The vacancy-F pair (VIn–FO) in bixbyite indium oxide (In site surrounded by 6 O atoms averaging 2.19 Å away, m_tot(q = -1) = 1 μB, m_tot(q = -2) = 0 μB) was studied in DFT-r2SCAN (remark: one charge is never the lowest (negative U); the host also self-traps holes; such barriers missed their lab check, and real ones can be far lower), where its Marcus capture barrier (hole capture at charge -2) equals 0.04 eV.